DFT results

[r2SCAN] YLaCa (space group I4mm, No. 107): ΔH_f = 0.1 eV/atom
[r2SCAN] Al₄Au₃Sr₂Ge (space group P-4m2, No. 115): CIE 1976 lightness = 79, CIELAB a* = 2, CIE 1976 b* coordinate = 2, C* (CIELAB color) = 3
[r²SCAN+rVV10] AcTl₅Te₄ (space group C2/m, No. 12): d_NN(Tl–Te) = 3.19 Å, d_NN(Ac–Te) = 3.29 Å, shortest Tl–Tl distance = 3.41 Å
[r²SCAN shifted to the HSE06 gap] LiCdInF6 (space group P42nm): static refractive index n(0) = 1.48, electronic part of the relative permittivity (ε_el) = 2.20, refractive index n (λ = 589 nm) = 1.49, static electronic birefringence = 0.026, birefringence at 589 nm = 0.026, Abbe number (ν_d) = 75
[r²SCAN+rVV10] ScY₃Ca₃Se₈ (space group R-3m, No. 166): per-atom electron population of the occupied Y(4d) states = 2.0, per-atom electron population of the occupied Sc(3d) states = 1.7, per-atom electron population of the occupied Se(4p) states = 4.9, occupied Se 4p band center relative to the Fermi level = -4.38 eV
[r2SCAN] CaAg2SnSe4 (space group Imma): wavelength of the dip in reflectivity = 430 nm, reflectivity at the dip = 29 %
[r²SCAN+rVV10] Rb2CuTe2 (space group C2/m): density of states at the Fermi level = 0.30 per eV per atom
[r2SCAN] Mo₄LaNa₅O₁₆ (space group I4₁/a, No. 88): single-crystal elastic constant C11 = 82.0 GPa, single-crystal elastic constant C12 = 32.6 GPa, single-crystal elastic constant C13 = 38.2 GPa, single-crystal elastic constant C33 = 80.4 GPa, single-crystal elastic constant C44 = 21.5 GPa, single-crystal elastic constant C66 = 18.5 GPa
[r²SCAN+rVV10] C₄H₃KN₂O₄ (space group C2/c, No. 15): rate of change of the band gap with pressure = -26.3 meV/GPa, theoretical volume deformation potential of the band gap a_V = 0.41 eV, theoretical V(∂E_g^dir/∂V) = 0.61 eV, K = 15.5 GPa
[r2SCAN] NiDy₂As₂ (space group P6₃/mmc, No. 194): ε″ (interband, 3 eV) = 10, ε″ (interband, 5 eV) = 9.5
[r²SCAN+rVV10] YBa₂CsBr₈ (space group P2/m, No. 10): d_NN(Y–Br) = 2.80 Å, d_NN(Ba–Br) = 3.20 Å, d_NN(Cs–Br) = 3.56 Å
[r2SCAN] V₂TiC (space group Cmcm, No. 63): average Bader volume of Ti = 10.4 Å^3, average Bader volume of V = 12.0 Å^3, average Bader volume of C = 11.5 Å^3